polar o-ZrO<sub>2</sub> with 18.8% of the cations replaced by Dy and 4.69% of the O sites left vacant as compensation (zero stress, one Zr<sub>26</sub>Dy<sub>6</sub>O<sub>61</sub> special quasirandom structure (SQS)) was studied in r2SCAN+rVV10 (remark: the polar phase is strongly distorted; a more distorted form of the stress-free polar phase is lower), where its mass density ρ equals 6.450 g/cm³ and its ω<sub>eff</sub> of the polar phonons equals 264 cm^-1.

wurtzite Al0.75Sc0.25N with Lu on 2.08% of the cation sites (stress-free, one quasi-random Al35Sc12LuN48 cell) was studied in r2SCAN+rVV10, where its mass density ρ equals 3.559 g/cm³, its effective polar phonon frequency perpendicular to c equals 622 cm^-1 and its effective polar phonon frequency parallel to c equals 513 cm^-1.

solid Ga(C14H26N3)(Me)2 (C14H26N3 has SMILES CC(C)(C)NCc1ccc(CNC(C)(C)C)[n-]1) (hypothetical molecular crystal built by substitution into the Al analogue's structure, P-1, 2 f.u. per primitive cell) was studied in rev-vdW-DF2, where its ρ<sub>calc</sub> equals 1.243 g/cm³.

Within rev-vdW-DF2, solid Hf(C5H5)2(CH3Se)2 (CH3Se has SMILES C[Se-]) (molecules packed in space group P41212, Z(primitive) = 4) is found to have a ρ<sub>calc</sub> of 2.517 g/cm³, a lattice constant a of 9.494 Å, a lattice constant c of 14.544 Å and a lowest optical phonon frequency at Γ of 14 cm^-1.

tellurium-doped tetragonal-phase HfO<sub>2</sub> (P42/nmc), doping level 12.5% of cation sites (zero stress, one Hf<sub>28</sub>Te<sub>4</sub>O<sub>64</sub> special quasirandom structure (SQS)) was studied in r2SCAN+rVV10 (remark: the tetragonal cell is distorted, and is tetragonal only on average), where its mass density ρ equals 9.841 g/cm³ and its ω<sub>eff</sub> of the polar phonons equals 241 cm^-1.

polar o-ZrO<sub>2</sub> with 6.25% of the cations replaced by Co and 3.12% of the O sites left vacant as compensation (zero stress, one Zr<sub>30</sub>Co<sub>2</sub>O<sub>62</sub> special quasirandom structure (SQS)) was studied in r2SCAN+rVV10, where its mass density ρ equals 5.894 g/cm³ and its ω<sub>eff</sub> of the polar phonons equals 300 cm^-1.

Within r2SCAN+rVV10, monoclinic (P21/c) Hf0.5Zr0.5O2 (clamped to the polar phase's (011) plane at +2% biaxial strain, in its own lowest orientation, one quasi-random Hf16Zr16O64 cell) is found to have a mass density ρ of 8.388 g/cm³ and an ω<sub>eff</sub> of the polar phonons of 333 cm^-1.

Within r2SCAN+rVV10, (Ca, Sn)-codoped w-AlN with Ca on 16.7% and Sn on 16.7% of cation sites (zero stress, one Al<sub>32</sub>Ca<sub>8</sub>Sn<sub>8</sub>N<sub>48</sub> special quasirandom structure (SQS)) is found to have a mass density ρ of 4.002 g/cm³, an effective polar phonon frequency perpendicular to c of 557 cm^-1 and an effective polar phonon frequency parallel to c of 502 cm^-1.

solid Ga2(C7H13N2)2(Me)4 (C7H13N2 has SMILES CC(C)[N-]C1=NCCC1) (hypothetical molecular crystal built by substitution into the Al analogue's structure, P21/c, 2 f.u. per primitive cell) was studied in rev-vdW-DF2, where its ρ<sub>calc</sub> equals 1.406 g/cm³, its length of the crystallographic unique axis equals 8.364 angstrom and its lowest optical phonon frequency at Γ equals 32 cm^-1.

ZrO<sub>2</sub>:Gd,Ce (P21/c monoclinic), Gd on 6.25% and Ce on 3.12% of cation sites, compensating vacancies on 1.56% of O sites (zero stress, one Zr<sub>29</sub>Gd<sub>2</sub>CeO<sub>63</sub> special quasirandom structure (SQS)) was studied in r2SCAN+rVV10, where its mass density ρ equals 5.992 g/cm³ and its ω<sub>eff</sub> of the polar phonons equals 335 cm^-1.

HfO<sub>2</sub>:Al,Gd (P21/c monoclinic), Al on 3.12% and Gd on 3.12% of cation sites, compensating vacancies on 1.56% of O sites (zero stress, one Hf<sub>30</sub>AlGdO<sub>63</sub> special quasirandom structure (SQS)) was studied in r2SCAN+rVV10, where its mass density ρ equals 9.921 g/cm³ and its ω<sub>eff</sub> of the polar phonons equals 340 cm^-1.

Ru<sub>72</sub>B<sub>28</sub> (amorphous) (spin-restricted) was studied in PBEsol on rescaled r2SCAN cells (remark: not checked against measurements; a learned potential made the glass), where its material density equals 10.87 g/cm³.

Within r2SCAN+rVV10, polar o-HfO<sub>2</sub> with 6.25% of the cations replaced by Al and 1.56% of the O sites left vacant as compensation ((111) film, +1% biaxial strain, one Hf<sub>30</sub>Al<sub>2</sub>O<sub>63</sub> SQS) is found to have a mass density ρ of 10.045 g/cm³ and an ω<sub>eff</sub> of the polar phonons of 288 cm^-1.

tetragonal HfO<sub>2</sub> in P42/nmc with V at 12.5% of the cation sites and cation vacancies at 3.12% of the cation sites for charge neutrality (zero stress, one Hf<sub>27</sub>V<sub>4</sub>O<sub>64</sub> special quasirandom structure (SQS)) was studied in r2SCAN+rVV10 (remark: the tetragonal cell is distorted, and is tetragonal only on average), where its mass density ρ equals 9.482 g/cm³ and its ω<sub>eff</sub> of the polar phonons equals 269 cm^-1.

W<sub>50</sub>Si<sub>20</sub>N<sub>30</sub> (amorphous) (spin-restricted) was studied in RPBE on rescaled r2SCAN cells (remark: not checked against measurements; a learned potential made the glass), where its material density equals 12.67 g/cm³.

polar o-Hf<sub>0.5</sub>Zr<sub>0.5</sub>O<sub>2</sub> with 12.5% of the cations replaced by Dy and 3.12% of the O sites left vacant as compensation (zero stress, one Hf<sub>14</sub>Zr<sub>14</sub>Dy<sub>4</sub>O<sub>62</sub> special quasirandom structure (SQS)) was studied in r2SCAN+rVV10, where its mass density ρ equals 8.205 g/cm³ and its ω<sub>eff</sub> of the polar phonons equals 286 cm^-1.

Within DFT (PBEsol), randomly placed Si vacancies in CoSi2 (Fm-3m) (12.1 per 100 lattice sites, or 18% of the Si sites) (remark: the lattice partly rebuilt itself on relaxing; a cell changed shape, which a film might not allow; not fully relaxed) is found to have a ρ<sub>calc</sub> of 5.22 g/cm³ and a volumetric strain with respect to the ideal crystal with an equal number of sites (error bar of at least 0.5 percentage points) of -11.1 %.

gallium-doped wurtzite Al<sub>0.75</sub>Sc<sub>0.25</sub>N (16.7% of cation sites) ((0001) film, 0% biaxial strain, one Al<sub>28</sub>Sc<sub>12</sub>Ga<sub>8</sub>N<sub>48</sub> SQS) was studied in r2SCAN+rVV10, where its mass density ρ equals 3.833 g/cm³, its effective polar phonon frequency perpendicular to c equals 607 cm^-1 and its effective polar phonon frequency parallel to c equals 512 cm^-1.

In-substituted m-phase HfO<sub>2</sub> (P21/c) with an In cation fraction of 12.5% and a compensating O-vacancy fraction of 3.12% (zero stress, one Hf<sub>28</sub>In<sub>4</sub>O<sub>62</sub> special quasirandom structure (SQS)) was studied in r2SCAN+rVV10, where its mass density ρ equals 9.669 g/cm³ and its ω<sub>eff</sub> of the polar phonons equals 340 cm^-1.

Within r2SCAN+rVV10, tetragonal P42/nmc Hf<sub>0.5</sub>Zr<sub>0.5</sub>O<sub>2</sub> with Tb substituting 12.5% of the cation sites and charge-compensating vacancies on 3.12% of the O sites (zero stress, one Hf<sub>14</sub>Zr<sub>14</sub>Tb<sub>4</sub>O<sub>62</sub> special quasirandom structure (SQS)) (remark: the tetragonal cell is distorted, and is tetragonal only on average; nearer to cubic than to tetragonal) is found to have a mass density ρ of 8.310 g/cm³ and an ω<sub>eff</sub> of the polar phonons of 254 cm^-1.

Within r2SCAN+rVV10, w-AlN with Be at 6.25% of the metal sites and charge-balancing vacancies at 2.08% of the N sites (zero stress, one Al<sub>45</sub>Be<sub>3</sub>N<sub>47</sub> special quasirandom structure (SQS)) is found to have a mass density ρ of 3.189 g/cm³, an effective polar phonon frequency perpendicular to c of 662 cm^-1 and an effective polar phonon frequency parallel to c of 613 cm^-1.

Within r2SCAN+rVV10, Mg-substituted m-phase ZrO<sub>2</sub> (P21/c) with a Mg cation fraction of 3.12% and a compensating O-vacancy fraction of 1.56% (zero stress, one Zr<sub>31</sub>MgO<sub>63</sub> special quasirandom structure (SQS)) is found to have a mass density ρ of 5.715 g/cm³ and an ω<sub>eff</sub> of the polar phonons of 350 cm^-1.

Within r2SCAN+rVV10, La,Ge-codoped t-ZrO<sub>2</sub> (P42/nmc) with 12.5% La and 6.25% Ge on the cation sublattice and 3.12% of O sites vacant for charge compensation (zero stress, one Zr<sub>26</sub>La<sub>4</sub>Ge<sub>2</sub>O<sub>62</sub> special quasirandom structure (SQS)) (remark: the tetragonal cell is distorted, and is tetragonal only on average) is found to have a mass density ρ of 6.082 g/cm³ and an ω<sub>eff</sub> of the polar phonons of 247 cm^-1.

Within r2SCAN+rVV10, indium-doped wurtzite Al<sub>0.83</sub>Sc<sub>0.17</sub>N (12.5% of cation sites) (zero stress, one Al<sub>34</sub>Sc<sub>8</sub>In<sub>6</sub>N<sub>48</sub> special quasirandom structure (SQS)) is found to have a mass density ρ of 3.962 g/cm³, an effective polar phonon frequency perpendicular to c of 610 cm^-1 and an effective polar phonon frequency parallel to c of 533 cm^-1.